Computed values

DFT-PBEsol run on tetragonal GaHfS (space group P4/nmm, no. 129) finished: resistivity at 300 K = 23.1 μΩ cm